Ga2Te2S [Imm2] was studied in HSE06, where its calculated bandgap equals 2.24 eV.
The (010) surface plane of platinum digermanide [Pnnm] was studied in r2SCAN, where its workfunction equals 4.65 eV.
The (110) surface plane of Ca2AgZn [P4/mmm] was studied in r²SCAN+rVV10, where its workfunction equals 3.06 eV.
Sn2As2Te5 [P-3m1] was studied in derived from HSE06, and from the study of doping limits (r²SCAN+rVV10, against HSE06's band edges), where its Fermi energy range ΔEF between the two doping limits equals 0.01 eV.
ilmenite cadmium titanate [R-3] was studied in HSE06, where its minimum direct CB1–CB2 splitting near the CBM (HSE06, up to 5 eV) equals 0.58 eV.
Within r2SCAN, Ni13In9 [C2/m] is found to have a calculated bandgap of 0.00 eV.
CuMgInTe3 [P-4] was studied in r2SCAN, where its B0 equals 45 GPa.
Within r²SCAN+rVV10, La4P3S [Cmmm] is found to have a cell volume per atom of 27.0 Å3/atom.
Ba4Bi2O [I4mm] (start: r²SCAN) was studied in GW (G₀W₀@r²SCAN), where its calculated bandgap equals 1.40 eV.
Within r²SCAN+U, the (100) surface plane of perovskite neodymium chromite is found to have a γ_surf of 1.69 J m⁻².
Within the study of a defect (r²SCAN, against HSE06's band edges), Ti replacing Zr in zirconium(IV) nitride [Pnma] is found to have a defect formation energy E_f (EF at midgap, most favorable chemical potentials) of 0.60 eV.
Within G₀W₀@r²SCAN (with r²SCAN's spin-orbit coupling added), La4O4S3 [Amm2] is found to have a calculated spin-orbit-corrected G0W0 minimum direct gap of 3.94 eV and a calculated energy of the minimum direct gap above Eg in G₀W₀ with SO coupling of 0.00 eV.
Within r2SCAN, the (121) surface plane of PdZn4 [I4/m] is found to have a γ_surf of 0.99 J m⁻².
Cu2ZnSiTe2Se2 [P1] was studied in HSE06+D3, where its calculated minimum direct band gap equals 1.91 eV, its calculated band-gap energy (incl. SOC) equals 1.77 eV, its density equals 5.74 g/cm3 and its formation energy with respect to competing phases equals 11 meV atom⁻¹.
HgSn4S8 [R-3m] was studied in r²SCANh, where its density equals 4.83 g/cm3 and its formation energy with respect to competing phases equals 69 meV atom⁻¹.
La4WSi5O18 [P1] (spin polarisation off) was studied in r2SCAN, where its density equals 4.93 g/cm3 and its cohesive energy of the solid equals 6.66 eV/atom.